{"compound": "InGa3N4", "space_group": "Pmm2", "system": "at 8 GPa", "method": "r2SCAN", "lattice constant a [Å]": 3.217, "lattice constant b [Å]": 6.480, "lattice constant c [Å]": 4.564, "density [g/cm³]": 6.634, "mean distance to the nearest neighbour [Å]": 1.949, "shortest distance from Ga to its first shell of neighbours [Å]": 1.919}
{"compound": "WNbS3Te", "space_group": "P3m1", "method": "HSE06+D3(BJ)", "remark": "without LO-TO splitting", "highest zone-center phonon frequency [cm⁻¹]": 429}
{"compound": "CeIrSi3", "space_group": "I4mm", "method": "PBEsol", "formation energy [eV per atom]": -0.87}
{"compound": "NaGdSe2", "space_group": "R-3m", "system": "(0001) plane strained biaxially by -0.8%", "method": "PBEsol0", "volume [Å³ per atom]": 25.2}